1. Cd5SSeTe3(010) surface (Cm, #8), 6.7 Å slab: HSE06 γ_surf 0.28 J/m^2
2. TaMnFeSn(110) surface (F-43m, #216), 12.9 Å slab: PBEsol maximum local spin moment 2.903 μ_B
3. Nb3CN2(10-10) surface (P-62m, #189), 17.8 Å slab: r2SCAN work function 4.00 eV
4. V16SiC4 (C2/m, #12), neutral Vac_{V} (site 2 of 6), vs. pure elements, 42 atoms/cell: PBEsol defect formation enthalpy ΔHf 4.48 eV
5. RuPt4Al2 (I4mm, #107): HSE06 calculated electronic band gap 0.00 eV
6. K2MnGeF6(10-10) surface (R-3, #148), 3.5 Å slab: HSE06 electron affinity (EA) 1.44 eV
7. Ta5As2P3 (P-6m2, #187), Si_{As}, sublattice concentration 1/6: rev-vdW-DF2 (remark: doubtful: it includes the strain energy of another functional's geometry) substitution energy 0.90 eV
8. tetragonal perovskite potassium metaniobate: HSE06 calculated largest gap near EF 2.951 eV, calculated HOMO-LUMO energy gap ΔEHL 2.951 eV
9. Zr2AuGe2 (P4/mbm), Hf substituting for Zr, 1 in 12: PBEsol D(E) averaged from about 0.4 eV below to about 0.4 eV above EF 0.411 states/eV per atom
10. MgCd2STe2 (P3m1, #156): r²SCAN+D4 conduction-band effective mass 0.17 m_e
11. half-Heusler LiZnAs (F-43m), (110) surface, 8.3 Å film: HSE06 average nearest-neighbor distance 2.509 Å, film thickness measured between the outermost atomic centers 6.601 Å, minimum distance between any two atoms 2.452 Å
12. Ba2Pt5Si (I4mm, #107), As_{Si}, sublattice concentration 1/4: r2SCAN D(E) averaged from about 0.4 eV below to about 0.4 eV above EF 0.298 states/eV per atom
13. plumbous oxide (P63mc, #186): TASK mh* (harmonic average over directions) 1.235 m_e
14. Nb2Te3(010) surface (P21/m, #11), 5.4 Å slab: PBEsol calculated electronic band gap 0.19 eV
15. beta-GaSe (P63/mmc), Ta substituting for Se, 1 in 16: r²SCAN+rVV10 total spin magnetic moment of the cell 1 μ_B, maximum local spin moment 0.618 μ_B
16. Ti2Ni (Fmmm, #69): HSE06 (remark: doubtful: a missing or small moment may come from starting with too little spin, or none) D(E) averaged from about 0.4 eV below to about 0.4 eV above EF 0.558 states/eV per atom
17. CaPt2B2C (I4/mmm, #139), neutral C_{B}, vs. pure elements, 30 atoms/cell: vdW-DF3-opt2 (remark: doubtful: it includes the strain energy of another functional's geometry) defect formation enthalpy ΔHf 2.04 eV
18. PtN2 (Pa-3), Nb substituting for Pt, 1 in 8: HSE06 (remark: doubtful: it includes the strain energy of another functional's geometry) substitution energy -0.35 eV
19. WMo2S6 (Cm, #8), nanosheet, 1L: r²SCAN+D3(BJ) calculated minimum direct band gap 1.714 eV
20. Sc5AuAl4 (P4/mmm, #123), neutral V_{Sc} (site 2 of 3), vs. pure elements, 40 atoms/cell: PBEsol defect formation enthalpy ΔHf 1.27 eV
21. Fe3Al2Si3 (P-1), Hf substituting for Fe (12-fold site), 1 in 12: HSE06 (remark: doubtful: it includes the strain energy of another functional's geometry) substitution energy 3.50 eV
22. magnesium pyrovanadate (C2/m, #12): HSE06 cell length a 6.437 Å, cell length b 8.592 Å, lattice constant c 4.923 Å
23. As4S3Te3 (Cm, #8): PET-OMAD-S+D3(BJ) (machine-learned potential) enthalpy of formation -0.09 eV per atom
24. UWC2(100) surface (Pnma, #62), 11.2 Å slab: PBEsol+SOC D(E) averaged from about 0.2 eV below to about 0.2 eV above EF 1.294 states/eV per atom